First-principles data

Calculations on CoGa4N5 [P3m1] with r²SCAN yield a mass density of 6.03 g cm⁻³, an energy relative to competing phases of 96 meV per atom and a cohesion energy of 4.43 eV per atom.
Calculations on ordered Cd0.5Zn0.5Sb [Pca21] with r²SCAN yield a B_0 of 48 GPa.